1. ordered Hg0.8Zn0.2Se(11-20) surface in R3m, 8.7 Å slab: PBEsol (remark: doubtful: it includes the strain energy of another functional's geometry) surface formation energy 0.2 J m-2
2. Cs2S3 (cesium sulfide) in Cmc21, (100) surface plane, 7.6 Å slab: PET-MAD-S 1.6 (machine-learned potential) surface formation energy 0.2 J m-2
3. zinc-blende AlP(110) surface in F-43m, 5.8 Å slab: PBE (remark: doubtful: it includes the strain energy of another functional's geometry) surface formation energy 1.0 J m-2
4. monoclinic ZrO2(010) surface, 13.1 Å slab: r2SCAN surface formation energy 2.6 J m-2; vs experiment: ZrO2 (monoclinic, P21/c): mean surface energy = 1.9 J/m² (surface enthalpy, derived from experimental data)
5. rock-salt TiN in Fm-3m, (110) surface, 8.9 Å film: revPBE surface formation energy 2.6 J m-2
6. beta-RuP4 in P-1, (001) surface, 11.6 Å film: MACE-MPA-0 (machine-learned potential) surface formation energy 1.2 J m-2
7. ordered PtGe0.5Si0.5(100) surface in Pmn21, 7.2 Å slab: PBEsol surface formation energy 1.5 J m-2
8. ZrNbN2 (zirconium niobium nitride) in P-6m2, (11-20) surface plane, 4.6 Å slab: PBE surface formation energy 2.3 J m-2